1. CdRb2Se4Sn in I-42m: r2SCAN+rVV10 field gradient Vzz (Rb) 5.05 ×10²¹ V/m², field gradient's asymmetry (Rb) 0.34, quadrupole coupling size (Rb) 16.3 MHz, highest NQR line (Rb) 8.30 MHz, field gradient Vzz (Cd) -5.25 ×10²¹ V/m², field gradient's asymmetry (Cd) 0.00